DFT results

With HSE06, we obtain for Cu3AgP8 (space group Pc) a computed bandgap of 1.47 eV.

With HSE06, we obtain for the thorium aluminum carbide ThAl4C4 (space group I4/m) a computed bandgap of 0.41 eV.

With G0W0 with spin-orbit coupling, we obtain for zinc tantalate (space group P42/mnm) a computed bandgap of 4.77 eV. In the lab, ZnTa2O6 (Pbcn) shows a band gap of 4.36 eV.

With r2SCAN+rVV10, we obtain for Cd4LiLuMg2Te8 (space group P-3m1) a computed bandgap of 1.68 eV.

Calculations on GdMnFeO5 (space group Pbam) with HSE06 yield a computed bandgap of 2.38 eV.

Calculations on ZnGeAs2 (space group P-4m2) (start: HSE06) with GW (G0W0@HSE06) yield a computed bandgap of 0.32 eV. As measured, ZnGeAs2 (I-42d) has a band gap of 1.15 eV.

Calculations on the indium gallium sulfide InGaS2 (space group R3m) with HSE06 yield a computed bandgap of 2.37 eV.

With HSEsol, we obtain for the cadmium scandium oxide CdSc2O4 (space group Pnma) a computed bandgap of 4.41 eV.